DFT results

## Co2ZrSi2 (cobalt zirconium silicide) in I4/mmm, Sc_{Co}, 1 in every 10 substituted
r2SCAN+rVV10 results
D(E) averaged from about 0.4 eV below to about 0.4 eV above EF: 0.500 states/eV per atom

## Fe3GaSi2 in P6/mmm, Co substituting for Fe, 16.7% Co
WC results
D(E) averaged from about 0.4 eV below to about 0.4 eV above EF: 0.661 states/eV per atom
spin polarisation of the electronic states near the Fermi level: -54.11 %
total spin moment per cell: 6.938 Bohr magnetons
max. atomic spin moment ms: 1.454 Bohr magnetons